DFT results

| crystal | space group | case | theory | result |
|---|---|---|---|---|
| wurtzite AlP | P6₃mc | biaxially strained by +0.8% in the (0001) plane | AM05 | strain energy 1.518 meV atom⁻¹; average in-plane stress (tensile positive) 1.473 GPa |
| BaScAgSe₃ (barium scandium silver selenide) | Cmcm | - | PBEsol | bulk elastic modulus 53 GPa |